First-principles data

formula, space group, theory, result, measured
Ba3P2SeZn, "P4/mmm, #123", PBE, density 4.237 g/cm³; mean distance to the nearest neighbour 2.795 Å; lattice constant a 4.692 Å; lattice constant c 11.01 Å; mean distance from the Se site to its 6 nearest neighbours 3.280 Å, -
PbS2Zn, "R3m, #160", LDA, density 5.659 g/cm³; mean distance to the nearest neighbour 2.418 Å; lattice constant a 3.838 Å; lattice constant c 23.24 Å; mean distance from the Zn site to its 4 nearest neighbours 2.321 Å, -
ZrNbSi2, Pmmm, PBEsol, density 6.071 g/cm³; mean distance to the nearest neighbour 2.657 Å; lattice constant a 3.705 Å; lattice constant b 3.809 Å; lattice constant c 4.658 Å; mean distance from the Nb site to its 12 nearest neighbours 2.880 Å, -
Ta2O5, Cmmm, PBE, density 7.410 g/cm³; mean distance to the nearest neighbour 1.949 Å; lattice constant a 3.871 Å; lattice constant b 13.15 Å; lattice constant c 3.891 Å; shortest distance from Ta to another atom 1.915 Å, Ta2O5 (rhombic): density 8.2 g/cm³